Simulation summary

When α-Zr is calculated with WC+SOC, the D(E) averaged from about 0.2 eV below to about 0.2 eV above E_F is 1.136 states/eV per atom and the average electron speed at the Fermi level is 2.794 10⁵ m/s. When hexagonal AlCN2Ti4 (#187) is calculated with SCAN, the D(E) averaged from about 0.2 eV below to about 0.2 eV above E_F is 0.399 states/eV per atom.